DFT results

stannite-type SnHgCu2Te4, -1.2% uniaxial strain along [001] / HSE06 / theoretical bandgap 0.38 eV
hexagonal CoPdSi in P6$_3$/mmc, no. 194 / SevenNet-l3i5 (machine-learned potential) (remark: without LO-TO splitting) / highest-frequency Γ mode without LO–TO splitting 358 cm-1
monoclinic Si$_2$H$_7$NS in Cc, no. 9, +1.5% biaxial strain in the (001) plane / optB86b-vdW / theoretical direct band gap 2.997 eV
tetragonal Ta$_2$Ni$_3$ in P4/nmm, no. 129, -0.5% biaxial strain in the (001) plane / GGA-PBEsol / atomic volume 13.2 Å3/atom
Mo3S4Se2 in Cm, -1.5% biaxial strain in the (001) plane / rev-vdW-DF2 / hole eff. mass (directional harmonic avg.) 0.821 m_0 / strain energy 3.768 meV per atom / ⟨σ$_∥$⟩ (tension positive) -2.088 GPa
Ba2BiSb3O8 in Cm / rSCAN / electron effective mass 2.43 m_0
triclinic C$_8$H$_7$BrSe$_2$ in P$\bar{1}$, no. 2 / r2SCAN+D3(BJ) / theoretical bandgap 0.95 eV
AlGa3S4I4 in Cm / rVV10 / formation energy -0.87 eV per atom
orthorhombic Ti$_2$Ta$_3$Hf$_3$ in Immm, no. 71 / GGA-PBEsol / average DOS within approximately ±0.2 eV of the Fermi level 1.794 states/eV per atom
tetragonal YScAl$_6$ in P4/mmm, no. 123, on the lattice of YScGa6 / N12 / average DOS within approximately ±0.2 eV of the Fermi level 0.308 states/eV per atom
tetragonal Pt$_4$AuCu$_5$ in P4/mmm, no. 123 / EAM (force field) (remark: without LO-TO splitting) / highest-frequency Γ mode without LO–TO splitting 235 cm-1
Co4P4Se3S in R3 / PET-OMAD-S (machine-learned potential) / atomic volume 13.7 Å3/atom